Calculated properties

Compound  Case  Method  Remark  Result
amorphous Si3N4 with 4.3 NH2 and 4.3 NH per nm², carrying the product of N-H* + Ru(EtCp)2 → N-Ru(EtCp)* + EtCpH  reaction Ru(EtCp)* + H2 → RuH(EtCp)* + H* (with that H on an atom that held the fragment), 1.16 nm² cell  r²SCAN+rVV10  its edge-sharing tetrahedra may be unusually reactive; one patch of a glass that a learned potential made; the precursor's own reaction is doubtful; the reference surface relaxed to a lower form; the slab has a lower form  length of the new H-N bond in the product 1.02 Å; length of the new Ru-H bond in the product 1.66 Å
bare (100) face of TiN  reaction APTES → C9H22NO3Si* + H* (by N-H scission, with the H going to the surface's N; APTES = (3-aminopropyl)triethoxysilane), A = 1.16 nm² per cell  r²SCAN+rVV10  the product is barely a minimum  length of the new H-N bond in the product 1.07 Å